DFT results

r2SCAN+U gives CoMn4O8 (R-3m) a local magnetic moment on Co of -2.57 μB. r2SCAN+U gives NaMgNpBr6 (P-31c) a local magnetic moment on Np of 3.78 μB. r2SCAN+U predicts that LiBaNiF6 (Cc) has a local magnetic moment on Ni of 0.91 μB. r2SCAN+rVV10 predicts that ZnMn2Te4 (Fd-3m) has a local magnetic moment on Zn of 0.04 μB, a local magnetic moment on Mn of 4.10 μB and a local magnetic moment on Te of -0.10 μB.